DFT results

1. PbSeO4 (C2/c): PBEsol (remark: doubtful) me* 1.10 m₀